YInGe in Cmcm, No. 63
functional: r2SCAN meta-GGA
unscreened plasma energy of free electrons: 3.80 eV
least unscreened plasma energy over polarisations: 3.16 eV
lowest plasmon: 13.71 eV
plasmonic quality −ε1/ε2 at 633 nm: 0.03
sunlight absorbed by an opaque piece: 41 %
daylight through a 10 nm film: 18 %

LaGe5 in Immm, No. 71
functional: r2SCAN meta-GGA
unscreened plasma energy of free electrons: 6.20 eV
least unscreened plasma energy over polarisations: 4.66 eV
lowest plasmon: 15.11 eV
plasmonic quality −ε1/ε2 at 633 nm: 0.33
sunlight absorbed by an opaque piece: 32 %
daylight through a 10 nm film: 14 %

MgIn in Pmma, No. 51
functional: r2SCAN meta-GGA
unscreened plasma energy of free electrons: 8.82 eV
least unscreened plasma energy over polarisations: 8.32 eV
lowest plasmon: 11.55 eV
plasmonic quality −ε1/ε2 at 633 nm: 0.98
sunlight absorbed by an opaque piece: 14 %
daylight through a 10 nm film: 14 %

NiCuZn2 in Fm-3m, No. 225
functional: r2SCAN meta-GGA
unscreened plasma energy of free electrons: 8.15 eV
lowest plasmon: 13.66 eV
plasmonic quality −ε1/ε2 at 633 nm: 1.1
sunlight absorbed by an opaque piece: 28 %
daylight through a 10 nm film: 44 %
mean interband ε2 from 800 to 2500 nm: 5.5